* CoCr2Ni9 in #123: DFT-r2SCAN plasma energy 3.31 eV, RMS Fermi velocity 1.91 ×10⁵ m/s, ρ_0 × λ 10.6 ×10⁻¹⁶ Ω m², ħω_p,min 2.45 eV, Drude plasma energy (maximum over directions) 3.67 eV, electrical resistivity times electron mean free path (ρ·λ) for transport along the best axis 8.74 ×10⁻¹⁶ Ω m²